Compound, Method, Remark, Valence offset (film less substrate) [eV], Conduction offset (film less substrate) [eV]
tetragonal AlInAs2(112) [zincblende (110)]/tetragonal BST50(100) [perovskite (110)] heterointerface, r²SCAN+rVV10 with HSE06 band edges, -, 3.11, 1.20
cubic cadmium sulfide (110)/tetragonal cadmium tin arsenide (110) heterointerface, r²SCAN+rVV10, not checked against measurements, -1.11, 0.40